Calculated properties

* Cu4TiTe4 in R3m, (10-14) surface: DFT (r2SCAN) surface energy σ 0.5 J/m^2
* Al7Ti3(510) surface in C2/m: DFT (r2SCAN) surface energy σ 1.5 J/m^2
* vigezzite (Nb2CaO6), (110)-oriented surface: DFT (r2SCAN) surface energy σ 1.1 J/m^2
* Ta16MgSr7O48(001) surface in Cm: DFT (r2SCAN) surface energy σ 1.3 J/m^2